Calculated properties

An O atom (bonded to 2 In and 2 Zn; 3.00 Å from the defect) at interstitial H (charge +1; as a hydroxyl; nearest metals Ga at 2.5 Å, Zn at 2.5 Å, Zn at 2.6 Å, In at 2.8 Å and Ga at 3.0 Å) in amorphous In-Ga-Zn oxide (In:Ga:Zn = 1:2:1) was studied in HSE06 on r2SCAN geometries (remark: such values missed their lab check; a learned potential made the glass; the sign means little, as η is near 1), where its quadrupole coupling C_Q of ¹⁷O equals -2.62 MHz.
C_O–C_O in α-Al2O3 (R-3c) (charge +1, spin 1/2, about C1 symmetry, nucleus: Al with 5 O at 1.86 to 1.97 Å and 1 C at 2.04 Å, 2.78 Å from the atom with the most spin) was studied in PBEsol on HSE06 geometries (remark: the sign means little, as η is near 1), where its quadrupole coupling eQVzz/h of ²⁷Al equals 3.55 MHz.
the reaction SiClN(C(CH3)(NCH3))(CH3)* → SiN(C(CH3)(NCH3))(CH3)* + Cl* on Co/Si-terminated CoSi2(110) was studied in optB88-vdW//rev-vdW-DF2 (remark: the same calculation in rev-vdW-DF2 missed its lab check; the saddle is mainly another motion than the bond's breaking), where its activation barrier from the adsorbed reactant equals 0.93 eV.
Within HSE, Se_Zn in zinc-blende ZnSe (net spin 1 μB at charge +1 and 0 μB at charge 0) (remark: such energies were too low in their lab check) is found to have a vertical emission energy if radiative (electron capture at charge +1) of 1.31 eV, a vertical photoionization energy (electron release from charge 0) of 2.24 eV, a vertical emission energy if radiative (hole capture at charge 0) of 0.18 eV and a vertical photoionization energy (hole release from charge +1) of 1.11 eV.